Simulation summary

| Compound | Symmetry | Case | Functional | Remark | Result |
|---|---|---|---|---|---|
| TaNbP2 | Pc | (010) surface, 4.7 Å film | DFT (r2SCAN) | - | calculated E_g 0.00 eV |
| Ti3Al | I4/mmm | (100) surface plane, 3.9 Å thick | hybrid DFT (HSE06) | doubtful: it includes the strain energy of another functional's geometry | surface formation energy 1.83 J m-2 |